formula & symmetry & functional & paramagnetic Curie temperature θ_p [K] \\
\hline
Ca2NiSbO6 & P-1 & r2SCAN+U & 9.4 \\